{"formula": "double perovskite Cs₂KScCl₆", "xc": "the Bethe-Salpeter equation (on r²SCAN's bands)", "BSE binding energy of the lowest singlet exciton [eV]": 2.115, "energy separation from S_1 to the first bright excitonic state [meV]": 408, "total oscillator strength of the first bright excitonic transition [per nm³]": 1.11, "oscillator strength f of the lowest-energy bright exciton, maximized over light polarization [per nm³]": 1.1, "E(S_1) − E(T_1) [meV]": 131.0}
{"formula": "SbF₃ (Swarts reagent)", "sg": "Cmcm", "xc": "the Bethe-Salpeter equation (on r²SCAN's bands)", "BSE binding energy of the lowest singlet exciton [eV]": 1.523, "energy separation from S_1 to the first bright excitonic state [meV]": 1218, "E(S_1) − E(T_1) [meV]": 749.0}
{"formula": "C2 N2 O1", "sg": "Cmcm", "xc": "the Bethe-Salpeter equation (on r²SCAN's bands)", "BSE binding energy of the lowest singlet exciton [eV]": 1.244, "energy separation from S_1 to the first bright excitonic state [meV]": 0.000, "total oscillator strength of the first bright excitonic transition [per nm³]": 7.53, "oscillator strength f of the lowest-energy bright exciton, maximized over light polarization [per nm³]": 22.6, "E(S_1) − E(T_1) [meV]": 731.5}
{"formula": "Cr1 Hg2 O4", "sg": "P2/c", "xc": "the Bethe-Salpeter equation (on r²SCAN's bands)", "BSE binding energy of the lowest singlet exciton [eV]": 0.402, "energy separation from S_1 to the first bright excitonic state [meV]": 0.000, "E(first non-dark singlet) − E(S_1) [meV]": 0.000}
{"formula": "F2 H2 K2 Mg1", "sg": "I4/mmm", "xc": "the Bethe-Salpeter equation (on r²SCAN's bands)", "BSE binding energy of the lowest singlet exciton [eV]": 1.628, "energy separation from S_1 to the first bright excitonic state [meV]": 0.000, "total oscillator strength of the first bright excitonic transition [per nm³]": 8.76, "oscillator strength f of the lowest-energy bright exciton, maximized over light polarization [per nm³]": 13.1, "E(S_1) − E(T_1) [meV]": 760.8}
{"formula": "Br2 Cl2 In1 K3", "sg": "Cmmm", "xc": "the Bethe-Salpeter equation (on r²SCAN's bands)", "BSE binding energy of the lowest singlet exciton [eV]": 0.871, "energy separation from S_1 to the first bright excitonic state [meV]": 0.000, "E(first non-dark singlet) − E(S_1) [meV]": 0.000, "E(S_1) − E(T_1) [meV]": 1053.4}
{"formula": "monoclinic potassium chlorate(V)", "xc": "the Bethe-Salpeter equation (on r²SCAN's bands)", "BSE binding energy of the lowest singlet exciton [eV]": 3.102, "energy separation from S_1 to the first bright excitonic state [meV]": 466, "total oscillator strength of the first bright excitonic transition [per nm³]": 0.76, "oscillator strength f of the lowest-energy bright exciton, maximized over light polarization [per nm³]": 2.3, "E(S_1) − E(T_1) [meV]": 1061.4}
{"formula": "SnBrF", "sg": "P4/nmm", "xc": "the Bethe-Salpeter equation (on r²SCAN's bands)", "BSE binding energy of the lowest singlet exciton [eV]": 0.151, "E(first non-dark singlet) − E(S_1) [meV]": 151, "E(S_1) − E(T_1) [meV]": 23.3}
{"formula": "KNa3Cl4", "sg": "Pm-3m", "xc": "the Bethe-Salpeter equation (on r²SCAN's bands)", "BSE binding energy of the lowest singlet exciton [eV]": 0.993, "energy separation from S_1 to the first bright excitonic state [meV]": 0.000, "E(first non-dark singlet) − E(S_1) [meV]": 0.000, "total oscillator strength of the first bright excitonic transition [per nm³]": 9.12, "oscillator strength f of the lowest-energy bright exciton, maximized over light polarization [per nm³]": 9.1, "E(S_1) − E(T_1) [meV]": 132.7}
{"formula": "Cl6 Na1 Rb2 Y1", "sg": "Fm3̄m", "xc": "the Bethe-Salpeter equation (on r²SCAN's bands)", "BSE binding energy of the lowest singlet exciton [eV]": 1.912, "energy separation from S_1 to the first bright excitonic state [meV]": 418, "total oscillator strength of the first bright excitonic transition [per nm³]": 2.88, "oscillator strength f of the lowest-energy bright exciton, maximized over light polarization [per nm³]": 2.9, "E(S_1) − E(T_1) [meV]": 196.6}
{"formula": "Ba2PbO3", "sg": "Cm", "xc": "the Bethe-Salpeter equation (on r²SCAN's bands)", "BSE binding energy of the lowest singlet exciton [eV]": 0.596, "energy separation from S_1 to the first bright excitonic state [meV]": 0.000, "total oscillator strength of the first bright excitonic transition [per nm³]": 1.64, "oscillator strength f of the lowest-energy bright exciton, maximized over light polarization [per nm³]": 4.9, "E(S_1) − E(T_1) [meV]": 267.1}
{"formula": "InRhF6", "sg": "R-3", "xc": "the Bethe-Salpeter equation (on r²SCAN's bands)", "BSE binding energy of the lowest singlet exciton [eV]": 3.510, "energy difference ΔE between the lowest bright exciton and the lowest singlet state [meV]": 2824, "total oscillator strength of the first bright excitonic transition [per nm³]": 0.20, "oscillator strength f of the lowest-energy bright exciton, maximized over light polarization [per nm³]": 0.3, "E(S_1) − E(T_1) [meV]": 602.5}
{"formula": "Ag₂CrO₄ (disilver chromate)", "sg": "Fddd", "xc": "the Bethe-Salpeter equation (on r²SCAN's bands)", "BSE binding energy of the lowest singlet exciton [eV]": 0.194, "energy separation from S_1 to the first bright excitonic state [meV]": 0.000, "E(first non-dark singlet) − E(S_1) [meV]": 0.000, "total oscillator strength of the first bright excitonic transition [per nm³]": 0.30, "oscillator strength f of the lowest-energy bright exciton, maximized over light polarization [per nm³]": 0.9, "E(S_1) − E(T_1) [meV]": 16.5}
{"formula": "HgMoO₄ (mercuric molybdate)", "sg": "I4₁/a", "xc": "the Bethe-Salpeter equation (on r²SCAN's bands)", "BSE binding energy of the lowest singlet exciton [eV]": 0.347, "energy separation from S_1 to the first bright excitonic state [meV]": 77, "total oscillator strength of the first bright excitonic transition [per nm³]": 0.16}
{"formula": "GeH2·NH3·H2O", "sg": "P21", "xc": "the Bethe-Salpeter equation (on r²SCAN's bands)", "BSE binding energy of the lowest singlet exciton [eV]": 1.124, "energy separation from S_1 to the first bright excitonic state [meV]": 0.000, "E(first non-dark singlet) − E(S_1) [meV]": 0.000, "total oscillator strength of the first bright excitonic transition [per nm³]": 5.38, "oscillator strength f of the lowest-energy bright exciton, maximized over light polarization [per nm³]": 16.1, "E(S_1) − E(T_1) [meV]": 211.7}
{"formula": "Br2 Ge1 H3 N1", "sg": "Cm", "xc": "the Bethe-Salpeter equation (on r²SCAN's bands)", "BSE binding energy of the lowest singlet exciton [eV]": 0.713, "energy separation from S_1 to the first bright excitonic state [meV]": 0.000, "total oscillator strength of the first bright excitonic transition [per nm³]": 2.61, "E(S_1) − E(T_1) [meV]": 620.2}
{"formula": "Rb₂O₂H(OH)·H₂O", "sg": "Pm", "xc": "the Bethe-Salpeter equation (on r²SCAN's bands)", "BSE binding energy of the lowest singlet exciton [eV]": 3.540, "energy separation from S_1 to the first bright excitonic state [meV]": 3009, "total oscillator strength of the first bright excitonic transition [per nm³]": 0.16, "oscillator strength f of the lowest-energy bright exciton, maximized over light polarization [per nm³]": 0.5, "singlet-triplet splitting of the lowest excitons [meV]": 1185.8}
{"formula": "Ag1 Cs2 F6 Ir1", "sg": "Fm3̄m", "xc": "the Bethe-Salpeter equation (on r²SCAN's bands)", "BSE binding energy of the lowest singlet exciton [eV]": 2.688, "E(S_1) − E(T_1) [meV]": 539.7}
{"formula": "Ag₂Cr₂O₇ (disilver dichromate)", "sg": "C2/m", "xc": "the Bethe-Salpeter equation (on r²SCAN's bands)", "BSE binding energy of the lowest singlet exciton [eV]": 0.274, "energy separation from S_1 to the first bright excitonic state [meV]": 42, "E(first non-dark singlet) − E(S_1) [meV]": 4, "total oscillator strength of the first bright excitonic transition [per nm³]": 0.29, "oscillator strength f of the lowest-energy bright exciton, maximized over light polarization [per nm³]": 0.9, "E(S_1) − E(T_1) [meV]": 43.8}
{"formula": "Li1 Na1 O6 V2", "sg": "C2/c", "xc": "the Bethe-Salpeter equation (on r²SCAN's bands)", "BSE binding energy of the lowest singlet exciton [eV]": 2.047, "energy separation from S_1 to the first bright excitonic state [meV]": 0.000, "E(first non-dark singlet) − E(S_1) [meV]": 0.000, "total oscillator strength of the first bright excitonic transition [per nm³]": 0.15, "oscillator strength f of the lowest-energy bright exciton, maximized over light polarization [per nm³]": 0.4, "E(S_1) − E(T_1) [meV]": 331.8}
{"formula": "Ge3 K2 O7", "sg": "C2/c", "xc": "the Bethe-Salpeter equation (on r²SCAN's bands)", "BSE binding energy of the lowest singlet exciton [eV]": 0.571}
{"formula": "Cs1 H3 Sr1", "sg": "Pm3̄m", "xc": "the Bethe-Salpeter equation (on r²SCAN's bands)", "BSE binding energy of the lowest singlet exciton [eV]": 0.645, "energy separation from S_1 to the first bright excitonic state [meV]": 36, "total oscillator strength of the first bright excitonic transition [per nm³]": 5.48, "oscillator strength f of the lowest-energy bright exciton, maximized over light polarization [per nm³]": 5.5, "E(S_1) − E(T_1) [meV]": 368.4}
{"formula": "Cu2ZrCl6", "sg": "R-3", "xc": "the Bethe-Salpeter equation (on r²SCAN's bands)", "BSE binding energy of the lowest singlet exciton [eV]": 0.828, "energy separation from S_1 to the first bright excitonic state [meV]": 0.000, "total oscillator strength of the first bright excitonic transition [per nm³]": 0.98, "E(S_1) − E(T_1) [meV]": 39.9}
{"formula": "LuAsO4", "sg": "I41/amd", "xc": "the Bethe-Salpeter equation (on r²SCAN's bands)", "BSE binding energy of the lowest singlet exciton [eV]": 0.717, "energy separation from S_1 to the first bright excitonic state [meV]": 327, "total oscillator strength of the first bright excitonic transition [per nm³]": 1.10, "E(S_1) − E(T_1) [meV]": 366.9}
{"formula": "In2Si2O7", "sg": "C2/m", "case": "gap: G0W0", "xc": "the Bethe-Salpeter equation (on r²SCAN's bands)", "BSE binding energy of the lowest singlet exciton [eV]": 0.487, "energy separation from S_1 to the first bright excitonic state [meV]": 0.000, "E(first non-dark singlet) − E(S_1) [meV]": 0.000, "total oscillator strength of the first bright excitonic transition [per nm³]": 0.34, "oscillator strength f of the lowest-energy bright exciton, maximized over light polarization [per nm³]": 1.0}
{"formula": "Ag1 K2 O5 V1", "sg": "P2₁/m", "xc": "the Bethe-Salpeter equation (on r²SCAN's bands)", "BSE binding energy of the lowest singlet exciton [eV]": 1.692, "energy separation from S_1 to the first bright excitonic state [meV]": 1085, "E(first non-dark singlet) − E(S_1) [meV]": 592, "total oscillator strength of the first bright excitonic transition [per nm³]": 1.39, "oscillator strength f of the lowest-energy bright exciton, maximized over light polarization [per nm³]": 4.2, "E(S_1) − E(T_1) [meV]": 330.6}
{"formula": "LiNbWO6", "sg": "R3", "case": "gap: HSE06", "xc": "the Bethe-Salpeter equation (on r²SCAN's bands)", "BSE binding energy of the lowest singlet exciton [eV]": 0.718, "energy separation from S_1 to the first bright excitonic state [meV]": 125, "E(first non-dark singlet) − E(S_1) [meV]": 85, "total oscillator strength of the first bright excitonic transition [per nm³]": 0.14, "oscillator strength f of the lowest-energy bright exciton, maximized over light polarization [per nm³]": 0.2, "E(S_1) − E(T_1) [meV]": 324.7}
{"formula": "In1 Na1 O4 Si1", "sg": "Pnma", "case": "gap: G0W0", "xc": "the Bethe-Salpeter equation (on r²SCAN's bands)", "BSE binding energy of the lowest singlet exciton [eV]": 0.569, "energy separation from S_1 to the first bright excitonic state [meV]": 314, "E(first non-dark singlet) − E(S_1) [meV]": 314, "total oscillator strength of the first bright excitonic transition [per nm³]": 0.35, "oscillator strength f of the lowest-energy bright exciton, maximized over light polarization [per nm³]": 1.1, "E(S_1) − E(T_1) [meV]": 75.4}
{"formula": "Br4 Na2 Pd1", "sg": "C2/m", "xc": "the Bethe-Salpeter equation (on r²SCAN's bands)", "BSE binding energy of the lowest singlet exciton [eV]": 1.666, "energy separation from S_1 to the first bright excitonic state [meV]": 1314, "total oscillator strength of the first bright excitonic transition [per nm³]": 0.26, "oscillator strength f of the lowest-energy bright exciton, maximized over light polarization [per nm³]": 0.8, "E(S_1) − E(T_1) [meV]": 569.9}
{"formula": "Cl6 K1 Sb1", "sg": "C2/c", "case": "gap: G0W0", "xc": "the Bethe-Salpeter equation (on r²SCAN's bands)", "BSE binding energy of the lowest singlet exciton [eV]": 1.632, "E(first non-dark singlet) − E(S_1) [meV]": 425, "E(S_1) − E(T_1) [meV]": 254.6}
{"formula": "Cl3 Cu1 Mg1", "sg": "R3̄c", "xc": "the Bethe-Salpeter equation (on r²SCAN's bands)", "BSE binding energy of the lowest singlet exciton [eV]": 0.803, "energy separation from S_1 to the first bright excitonic state [meV]": 33, "total oscillator strength of the first bright excitonic transition [per nm³]": 0.80}
{"formula": "KIrCdH6", "sg": "F-43m", "xc": "the Bethe-Salpeter equation (on r²SCAN's bands)", "BSE binding energy of the lowest singlet exciton [eV]": 0.767, "energy separation from S_1 to the first bright excitonic state [meV]": 83, "total oscillator strength of the first bright excitonic transition [per nm³]": 1.68, "E(S_1) − E(T_1) [meV]": 45.5}